{"compound": "B solutes at the coherent Σ3 (112) twin, tilt axis [1-10], in bcc Mo", "system": "interstitial solute, 2.74×10¹⁴ atoms/cm²", "method": "r²SCAN", "nearest-neighbour B–Mo spacing (minimum) [Å]": 2.09, "Bader charge qB of the B impurity [e]": -1.14, "normal expansion relative to the clean grain boundary [Å]": 0.17}